Simulation summary

Mg6PdPt2 in P-3m1, #164 / r²SCAN / unscreened Drude plasma energy: 6.23 eV / lowest bare plasma energy over all polarisations: 5.79 eV / ħω of the lowest plasmon: 13.12 eV / localised surface plasmon Q factor (−ε1/ε2) for 633 nm light: 0.94 / fraction of incident sunlight absorbed by an opaque specimen: 27 % / visible transmittance T_vis at a film thickness of 10 nm: 37 %
Ce3NbO6Cl3 in P6_3/m, #176 / r²SCAN+U (remark: metallic, and in good metals electrons carry most of the heat) / Pugh's ratio B/G: 1.92 / longitudinal speed of sound: 5.37 km s⁻¹ / shear wave velocity: 2.97 km s⁻¹ / average speed of sound: 3.31 km s⁻¹ / Debye temperature: 396 K / minimum lattice thermal conductivity: 1.0 W m-1 K-1
Sr2Bi2O2Te3 in C2/m, #12 / r²SCAN+rVV10 / elastic modulus c44: 18.9 GPa / elastic modulus c55: 28.0 GPa / elastic modulus c66: 12.1 GPa / elastic modulus c15: 2.1 GPa / elastic modulus c25: 3.6 GPa / elastic modulus c35: 4.9 GPa
Sr3Al4Sn2 in P-62m, #189 / r²SCAN / L* value: 83 / CIELAB red-green coordinate a*: 1 / b*: 4 / chroma C*: 4
MgSc2F8 in C2/m, #12 / r²SCAN / elastic modulus c46: 13.1 GPa
Sr2ZnBiSb in Cmc2_1, #36 / r²SCAN+rVV10 / average volume per atom: 33 Å3/atom
Y2VB6 in P6/mmm, #191 / r²SCAN / principal EFG component Vzz at the Y site: -1.76 ×10²¹ V/m² / EFG asymmetry parameter η at the Y site: 0.00 / principal EFG component Vzz at the V site: 3.25 ×10²¹ V/m² / EFG asymmetry parameter η at the V site: 0.00 / absolute value of the nuclear quadrupole coupling constant of vanadium: 4.08 MHz / highest pure quadrupole resonance frequency of vanadium: 0.874 MHz
Sc3CoZn in Fmmm / r²SCAN / incompressibility: 76 GPa
Co2Pd4As3 in Amm2, #38 / r²SCAN / 3d-projected local density of states at the Fermi level per eV per cobalt atom: 0.62 / 4d-projected local density of states at the Fermi level per eV per palladium atom: 0.18 / 4s-projected local density of states at the Fermi level per eV per arsenic atom: 0.048 / 4p-projected local density of states at the Fermi level per eV per arsenic atom: 0.20
Ca2La4Bi3N2 in I4/mmm, #139 / r²SCAN+rVV10 / per-atom electron population of the occupied La(5d) states: 1.8 / DOS-weighted average of E − EF over occupied La 5d states: -2.56 eV / per-atom electron population of the occupied La(4f) states: 0.2 / DOS-weighted average of E − EF over occupied La 4f states: -2.03 eV / per-atom electron population of the occupied Bi(6s) states: 1.7 / DOS-weighted average of E − EF over occupied Bi 6s states: -10.66 eV
PaBrCl3 in C2/m, #12 / r²SCAN+rVV10 / average Bader volume per Pa atom: 19.0 Å3 / average Bader volume per Br atom: 33.4 Å3 / average Bader volume per Cl atom: 28.2 Å3
Rb2Se2O7 in C2/c / r²SCAN / splitting of the top two valence bands: 0.00 eV
TlHoTe2 in R-3m, #166 / r²SCAN+rVV10 / average Bader volume per Tl atom: 31.8 Å3 / average Bader volume per Ho atom: 17.5 Å3 / average Bader volume per Te atom: 42.7 Å3
Ca5GaGe2 in I4/mcm, #140 / r²SCAN / 3d-projected local density of states at the Fermi level per eV per calcium atom: 0.27 / 4s-projected local density of states at the Fermi level per eV per gallium atom: 0.003 / 4p-projected local density of states at the Fermi level per eV per gallium atom: 1.01 / 4s-projected local density of states at the Fermi level per eV per germanium atom: 0.002 / 4p-projected local density of states at the Fermi level per eV per germanium atom: 0.36
SmCoSb2 in P4/nmm / r²SCAN / mean atoms-in-molecules (AIM) charge on Sm: 1.54 e / mean atoms-in-molecules (AIM) charge on Co: -0.25 e / mean atoms-in-molecules (AIM) charge on Sb: -0.64 e
Y6Ag5In in Cmmm, #65 / r²SCAN / unscreened Drude plasma energy: 3.32 eV / lowest bare plasma energy over all polarisations: 3.14 eV / ħω of the lowest plasmon: 11.33 eV / localised surface plasmon Q factor (−ε1/ε2) for 633 nm light: 0.22 / fraction of incident sunlight absorbed by an opaque specimen: 43 % / visible transmittance T_vis at a film thickness of 10 nm: 44 %
Cs4OBr2 in I4/mmm, #139 / r²SCAN+rVV10 / m*_DOS (electrons): 0.42 m0 / conduction band effective density of states Nc at 300 K: 6.9e+18 per cm³ / gap to the next-higher conduction band: 0.95 eV / mh: 1.1 m0 / hole density-of-states effective mass: 6.1 m0 / effective DOS Nv (T = 300 K): 3.8e+20 per cm³
Ba2Au3GaSb4 in P-4m2, #115 / r²SCAN+rVV10 / calculated energy gap: 0.0 eV
FeNb2Se6 in C2/m, #12 / r²SCAN+rVV10 / elastic modulus c11: 41.9 GPa / elastic modulus c12: 11.2 GPa / elastic modulus c13: 15.5 GPa / elastic modulus c22: 138 GPa / elastic modulus c23: 28.7 GPa / elastic modulus c33: 139 GPa
CaMn6As4 in P-6m2 / r²SCAN / plasma frequency ωp: 0.85 eV / root-mean-square Fermi velocity: 2.21 ×10⁵ m/s / product of resistivity and mean free path: 166 ×10⁻¹⁶ Ω m² / lowest plasma frequency ωp: 0.53 eV / maximum plasma frequency: 1.27 eV / best-axis ρλ: 80.1 ×10⁻¹⁶ Ω m²
Cs3Tm3PuS8 in R-3m, #166 / r²SCAN+rVV10 / Pu spin moment magnitude (with SOC, without 4f moments): 3.84 μ_B / total spin magnetization (SOC included, 4f moments excluded): 3.85 μB per formula unit
wolframite-type manganese tungstate / r²SCAN+U / elastic modulus c44: 64.7 GPa / elastic modulus c55: 72.2 GPa / elastic modulus c66: 35.2 GPa / elastic modulus c15: 6.8 GPa / elastic modulus c25: -9.5 GPa / elastic modulus c35: 17.5 GPa
Tl2CuNbS4 in Fddd / r²SCAN+SOC / valence-band spin splitting: 0.00 meV / linear-in-k valence-band spin-splitting parameter: 0.00 eV Å / spin splitting ΔCB: 0.00 meV / CB spin-splitting coefficient α: 0.00 eV Å
Fe2TiSn in P4/mmm, #123 / r²SCAN / shortest Fe–Sn bond length: 2.78 Å / shortest Fe–Ti bond length: 2.78 Å
Sc2MnGeC in P4/mmm / r²SCAN (remark: metallic, and in good metals electrons carry most of the heat) / Pugh's ratio B/G: 1.29 / longitudinal speed of sound: 6.82 km s⁻¹ / shear wave velocity: 4.21 km s⁻¹ / average speed of sound: 4.64 km s⁻¹ / Debye temperature: 548 K / minimum lattice thermal conductivity: 1.3 W m-1 K-1
Tl2HgF8 in C2/m, #12 / r²SCAN / average electron effective mass: 0.40 m0
Te2SO7 in Pmn2_1, #31 / r²SCAN+rVV10 / per-atom electron population of the occupied O(2p) states: 4.9 / occupied O 2p band centre relative to the VBM: -3.20 eV
C7H14Ag2N4S2 in P-1 / r²SCAN+rVV10 / Pugh's ratio B/G: 2.60 / longitudinal speed of sound: 3.23 km s⁻¹ / shear wave velocity: 1.63 km s⁻¹ / average speed of sound: 1.82 km s⁻¹ / Debye temperature: 249 K / minimum lattice thermal conductivity: 0.76 W m-1 K-1
Ba3Cu2 in P4/mbm, #127 / r²SCAN / volume-normalised absorption cross-section of a small spherical particle in water over 400–700 nm: 33 μm²/μm³ / volume-normalised absorption cross-section of a small spherical particle in water over 700–1350 nm: 7.2 μm²/μm³
RbH2PO3 in P21/c / r²SCAN shifted to the HSE06 gap / static index of refraction (electronic only): 1.52 / ion-clamped dielectric constant: 2.32 / refractive index at 589 nm: 1.53 / Δn(λ → ∞): 0.043 / birefringence value (Δn) at λ = 589 nm: 0.044 / Abbe number (νd): 72
Cs2(SH)Cl in P4/nmm, #129 / r²SCAN+rVV10 / mh (∥ ab): 6.1 m0 / m*h,∥c: 8.4 m0
MgPt12In3 in P4/mmm / r²SCAN / elastic modulus c11: 285 GPa / elastic modulus c12: 183 GPa / elastic modulus c13: 182 GPa / elastic modulus c33: 283 GPa / elastic modulus c44: 89.7 GPa / elastic modulus c66: 92.7 GPa